| compound | space group | system | functional | remark | result |
|---|---|---|---|---|---|
| GeSb2Te4 | - | 2D slab, +1% uniaxial strain along a shortest lattice vector | DFT (LDA) | doubtful: the gap is so narrow that the bands may be inverted | hole effective mass (harmonic mean over directions) 0.222 m₀ |
| yttrium oxide (Y5O7) | C2/m, #12 | - | r2SCAN+SOC | - | electronic DOS in a window of about ±0.4 eV centered on the Fermi energy 0.124 states/eV per atom |